First-principles data

The point defect As_P in MgHgSn2P4 (No. 82) (1 out of 16) was studied in r2SCAN+rVV10, where its substitution energy equals 0.01 eV.
The point defect Cd_Hg (site 4 of 4) in ordered HgS0.25Te0.75 (No. 160) (1 out of 16) was studied in GGA-PBEsol, where its substitution energy equals -0.56 eV.